DFT results

Nb₃Si₅C₈ in P3m1, pressure: 8 GPa / DFT-PBEsol / electronic DOS in a window of about ±0.4 eV centered on the Fermi energy 0.350 states/eV per atom
Magnéli phase W₁₈O₄₉, biaxially strained by +1.5% in the (001) plane, cell otherwise fixed / DFT-HSE06 (remark: doubtful: the cell isn't fully relaxed) / electronic DOS in a window of about ±0.4 eV centered on the Fermi energy 0.158 states/eV per atom / strain energy 10.41 meV/atom / mean in-plane stress σ_∥ (positive = tensile) 8.275 GPa
TaTiIr₁₀ in Pmmm, (001) plane strained biaxially by -1% / DFT-r2SCAN / electronic DOS in a window of about ±0.4 eV centered on the Fermi energy 0.709 states/eV per atom / strain energy 5.441 meV/atom / mean in-plane stress σ_∥ (positive = tensile) -6.177 GPa
Ta₂OsIr₂NiZn₂ in C222, pressure: 10 GPa / MVS / electronic DOS in a window of about ±0.4 eV centered on the Fermi energy 0.387 states/eV per atom
NbZr2Ru4Ge2Si2 in Immm / DFT-HSE06 / electronic DOS in a window of about ±0.4 eV centered on the Fermi energy 0.337 states/eV per atom
BaSr₂CaMg₄Co₄Cd₈ in I4/mmm / DFT-HSE06 / electronic DOS in a window of about ±0.4 eV centered on the Fermi energy 0.367 states/eV per atom
Hf₃Nb₃Ru₄Ir₂ in P4/mmm / DFT-PBEsol / electronic DOS in a window of about ±0.4 eV centered on the Fermi energy 0.960 states/eV per atom
RuPd3Ir2Si3 in Imm2 / DFT-r2SCAN / electronic DOS in a window of about ±0.4 eV centered on the Fermi energy 0.618 states/eV per atom / energy difference ΔE with respect to the Amm2 ordered configuration 1.237 meV/atom
UWB₄ in Cmmm / DFT-HSE06 / electronic DOS in a window of about ±0.4 eV centered on the Fermi energy 0.264 states/eV per atom / electron spin polarization in an energy window around E_F -7.80 % / highest spin magnetic moment among all atomic sites 1.557 μ_B
TaMn₂S₆ in C2/m, FM spin arrangement / vdW-DF-cx / electronic DOS in a window of about ±0.4 eV centered on the Fermi energy 0.421 states/eV per atom / electron spin polarization in an energy window around E_F -61.03 % / highest spin magnetic moment among all atomic sites 2.624 μ_B
TaSn₃S₈ in P3̄m1, (0001) plane strained biaxially by -1.5% / rev-vdW-DF2 / electronic DOS in a window of about ±0.4 eV centered on the Fermi energy 0.181 states/eV per atom / strain energy 5.168 meV/atom / mean in-plane stress σ_∥ (positive = tensile) -2.514 GPa
La₂Cu₂O₅ in Pbam, (001) plane strained biaxially by -2.4% / DFT (LDA) / electronic DOS in a window of about ±0.4 eV centered on the Fermi energy 0.239 states/eV per atom
CaGaSn in P63/mmc, at 3 GPa / DFT-r2SCAN / electronic DOS in a window of about ±0.4 eV centered on the Fermi energy 0.140 states/eV per atom
Ta2IrAl3 in P63/mmc / TPSS / electronic DOS in a window of about ±0.4 eV centered on the Fermi energy 0.520 states/eV per atom
NpB₂Ge in R3̄m / DFT (LDA) / electronic DOS in a window of about ±0.4 eV centered on the Fermi energy 1.647 states/eV per atom / electron spin polarization in an energy window around E_F 69.31 % / highest spin magnetic moment among all atomic sites 3.191 μ_B
Ti4Ni4GeSi3 in Pm, +0.5% uniaxial strain along [100] / DFT (LDA) / electronic DOS in a window of about ±0.4 eV centered on the Fermi energy 0.535 states/eV per atom